Computed values

hexagonal ruthenium (P6_3/mmc), Mo replacing Ru at the I_1 fault, (0001) plane,
functional: RPBE on r2SCAN geometries
remark: not checked against measurements; the reference site may not be converged
segregation energy (on the site nearest the fault plane, negative if bound): -0.023 eV

loss of one H atom from adsorbed CH3OH to the Mo(111) surface, leaving CH3O* and H*
functional: rev-vdW-DF2
remark: not checked against measurements
reaction energy (each species adsorbed separately): -1.11 eV

bare Ta(110) substrate, ordered monolayer of the phosphonic acid C12H27O3P (R-PO(OH)2 → RPO3* + H2, R = dodecyl), 2-molecule cell, 3.72 molecules/nm²
functional: rev-vdW-DF2
remark: this kind of calculation missed its lab check; such changes were mostly too negative
change in work function on coating: -2.43 eV

electron-impact dissociative attachment of TaO2H gas forming TaO2 and H⁻
functional: ωB97M-V//ωB97X-D3(BJ)
remark: not checked against measurements
thermochemical threshold energy at 0 K: 2.33 eV

Si at the Σ3 (112)[1-10] symmetric tilt grain boundary in fcc Ir, 1.38 solute atoms per nm²
functional: PBEsol
remark: the same calculation in r2SCAN missed its lab check
segregation energy from its most stable site in bulk Ir (negative if bound) (most stable site): -0.51 eV

zincblende indium arsenide (F-43m), Ta substituting for In, defect charge of +2
functional: r2SCAN
remark: the host's gap nearly or wholly closes in this functional
stretching force constant between Ta and As (the 4 nearest As): 8.9 eV/Å²

monoclinic zirconium dioxide (P2_1/c), Li(i) diffusion, path: the lowest for long-range travel within one plane, charge +1
functional: HSE06
remark: a rival form or path lies close; not checked against measurements
migration volume (positive if pressure raises the barrier): 2.2 Å³
slope of the migration barrier with tensile biaxial strain in the (001) plane: -44 meV/%
slope of the migration barrier with tensile strain under uniaxial stress along [100]: 24 meV/%

InF3(01-12) surface, ligand transfer F* + BCl3 → Cl* + BFCl2, which hands Cl to a top In atom (originally bonded to 6 F), 1.17 nm² slab cell
functional: rev-vdW-DF2//r2SCAN+rVV10
remark: not checked against measurements
adsorption energy before reaction (negative if bound): -0.98 eV
reaction energy (from the separated reactants to the separated products): -0.90 eV
reaction energy (from the separated reactants to the adsorbed products, before desorption): -1.11 eV
desorption energy of the gaseous product: 0.21 eV